r²SCAN predicts that monoclinic Cu2HgGeSe2S2 (No. 5) has an RMS atomic displacement (Cu, a axis, 298 K) of 0.134 angstrom, an rms displacement of Cu along the b axis at 298 K of 0.131 angstrom, an rms displacement of Cu along c at 298 K of 0.132 angstrom, an RMS atomic displacement (Hg, a axis, 298 K) of 0.147 angstrom, an rms displacement of Hg along the b axis at 298 K of 0.143 angstrom and an rms displacement of Hg along c at 298 K of 0.143 angstrom.
r²SCAN+rVV10 gives AgZnGaTe3 (Cm) an RMS atomic displacement (Ga, a axis, 298 K) of 0.116 angstrom, an rms displacement of Ga along the b axis at 298 K of 0.123 angstrom, an rms displacement of Ga along c at 298 K of 0.124 angstrom, an RMS atomic displacement (Te, a axis, 298 K) of 0.116 angstrom, an rms displacement of Te along the b axis at 298 K of 0.126 angstrom and an rms displacement of Te along c at 298 K of 0.119 angstrom.
r²SCAN+rVV10 gives ZnInGaTeSe3 (P1) an RMS atomic displacement (Ga, a axis, 298 K) of 0.118 angstrom, an rms displacement of Ga along the b axis at 298 K of 0.117 angstrom, an rms displacement of Ga along c at 298 K of 0.105 angstrom, an RMS atomic displacement (Te, a axis, 298 K) of 0.110 angstrom, an rms displacement of Te along the b axis at 298 K of 0.106 angstrom and an rms displacement of Te along c at 298 K of 0.113 angstrom.
r²SCAN predicts that Y2VO4(PO4) (I-4m2) has an rms displacement of O along c at 298 K of 0.077 angstrom and an rms thermal displacement of O atoms normal to the c axis at 298 K of 0.095 angstrom.
r²SCAN gives orthorhombic SrAg2SnS4 (No. 23) an RMS atomic displacement (Ag, a axis, 298 K) of 0.131 angstrom, an rms displacement of Ag along the b axis at 298 K of 0.163 angstrom, an rms displacement of Ag along c at 298 K of 0.179 angstrom, an RMS atomic displacement (Sr, a axis, 298 K) of 0.155 angstrom, an rms displacement of Sr along the b axis at 298 K of 0.149 angstrom and an rms displacement of Sr along c at 298 K of 0.115 angstrom.
r²SCAN predicts that triclinic Ag2CuAsO4 (No. 1) has an RMS atomic displacement (Ag, a axis, 298 K) of 0.130 angstrom, an rms displacement of Ag along the b axis at 298 K of 0.127 angstrom, an rms displacement of Ag along c at 298 K of 0.145 angstrom, an RMS atomic displacement (Cu, a axis, 298 K) of 0.110 angstrom, an rms displacement of Cu along the b axis at 298 K of 0.111 angstrom and an rms displacement of Cu along c at 298 K of 0.120 angstrom.
r²SCAN+rVV10 predicts that monoclinic Cu2CdGeTeSe3 (No. 8) has an RMS atomic displacement (Ge, a axis, 298 K) of 0.099 angstrom, an rms displacement of Ge along the b axis at 298 K of 0.101 angstrom, an rms displacement of Ge along c at 298 K of 0.097 angstrom, an RMS atomic displacement (Te, a axis, 298 K) of 0.105 angstrom, an rms displacement of Te along the b axis at 298 K of 0.113 angstrom and an rms displacement of Te along c at 298 K of 0.114 angstrom.
r²SCAN+U gives monoclinic ScTi2O5 (No. 9) an RMS atomic displacement (Sc, a axis, 298 K) of 0.073 angstrom, an rms displacement of Sc along the b axis at 298 K of 0.059 angstrom, an rms displacement of Sc along c at 298 K of 0.068 angstrom, an RMS atomic displacement (Ti, a axis, 298 K) of 0.058 angstrom, an rms displacement of Ti along the b axis at 298 K of 0.065 angstrom and an rms displacement of Ti along c at 298 K of 0.065 angstrom.
r²SCAN+U predicts that triclinic CaVF6 (No. 2) has an RMS atomic displacement (F, a axis, 298 K) of 0.172 angstrom, an rms displacement of F along the b axis at 298 K of 0.172 angstrom and an rms displacement of F along c at 298 K of 0.170 angstrom.
r²SCAN+rVV10 predicts that monoclinic AgZnInTe3 (No. 8) has an RMS atomic displacement (In, a axis, 298 K) of 0.131 angstrom, an rms displacement of In along the b axis at 298 K of 0.134 angstrom, an rms displacement of In along c at 298 K of 0.137 angstrom, an RMS atomic displacement (Te, a axis, 298 K) of 0.125 angstrom, an rms displacement of Te along the b axis at 298 K of 0.134 angstrom and an rms displacement of Te along c at 298 K of 0.129 angstrom.
r²SCAN predicts that orthorhombic Ga2GeO4 (No. 40) has an RMS atomic displacement (Ga, a axis, 298 K) of 0.088 angstrom, an rms displacement of Ga along the b axis at 298 K of 0.096 angstrom, an rms displacement of Ga along c at 298 K of 0.076 angstrom, an RMS atomic displacement (Ge, a axis, 298 K) of 0.093 angstrom, an rms displacement of Ge along the b axis at 298 K of 0.092 angstrom and an rms displacement of Ge along c at 298 K of 0.088 angstrom.
r²SCAN+U gives tetragonal MnCr2F8 (No. 121) an rms displacement of Mn along c at 298 K of 0.101 angstrom, an rms thermal displacement of Mn atoms normal to the c axis at 298 K of 0.082 angstrom, an rms displacement of Cr along c at 298 K of 0.077 angstrom, an rms thermal displacement of Cr atoms normal to the c axis at 298 K of 0.066 angstrom, an rms displacement of F along c at 298 K of 0.097 angstrom and an rms thermal displacement of F atoms normal to the c axis at 298 K of 0.103 angstrom.
r²SCAN predicts that orthorhombic SrCu2GeSe4 (No. 40) has an RMS atomic displacement (Sr, a axis, 298 K) of 0.113 angstrom, an rms displacement of Sr along the b axis at 298 K of 0.109 angstrom, an rms displacement of Sr along c at 298 K of 0.130 angstrom, an RMS atomic displacement (Cu, a axis, 298 K) of 0.119 angstrom, an rms displacement of Cu along the b axis at 298 K of 0.141 angstrom and an rms displacement of Cu along c at 298 K of 0.125 angstrom.
r²SCAN+rVV10 gives CdIn4Sb4Se (R3m) an rms displacement of Se along c at 298 K of 0.124 angstrom and an rms thermal displacement of Se atoms normal to the c axis at 298 K of 0.127 angstrom.
r²SCAN+rVV10 gives orthorhombic SrTeS3 (No. 33) an RMS atomic displacement (S, a axis, 298 K) of 0.136 angstrom, an rms displacement of S along the b axis at 298 K of 0.143 angstrom and an rms displacement of S along c at 298 K of 0.142 angstrom.
r²SCAN gives orthorhombic Sr3FeN3 (No. 63) an RMS atomic displacement (Sr, a axis, 298 K) of 0.094 angstrom, an rms displacement of Sr along the b axis at 298 K of 0.087 angstrom, an rms displacement of Sr along c at 298 K of 0.085 angstrom, an RMS atomic displacement (Fe, a axis, 298 K) of 0.085 angstrom, an rms displacement of Fe along the b axis at 298 K of 0.072 angstrom and an rms displacement of Fe along c at 298 K of 0.075 angstrom.